Calculations on BiInTeO6 (P321, no. 150) with HSE yield a calculated least direct gap of 3.67 eV and a calculated band gap with spin-orbit coupling of 3.02 eV.
Calculations on Cu2CdGeTe2S2 (C2) with HSE yield a calculated least direct gap of 1.04 eV and a calculated band gap with spin-orbit coupling of 0.96 eV.
With r²SCAN, we obtain for NaInTe2 (Ibam, no. 72) a calculated least direct gap of 1.26 eV.
Calculations on BaCrF5 (P212121, no. 19) with r²SCAN+U yield a calculated least direct gap of 4.06 eV.
Calculations on BiSbTe3 (P2/m, no. 10) with HSE yield a calculated least direct gap of 0.64 eV and a calculated band gap with spin-orbit coupling of 0.14 eV.
Calculations on terbium titanate (Fd-3m, no. 227) with HSE (remark: 4f levels left out) yield a calculated least direct gap of 4.52 eV.
With r²SCAN, we obtain for tricalcium aluminate (I4/mmm, no. 139) a calculated least direct gap of 3.29 eV.
Calculations on Cd2ZnO3 (Imm2, no. 44) with HSE yield a calculated least direct gap of 1.26 eV and a calculated band gap with spin-orbit coupling of 1.25 eV.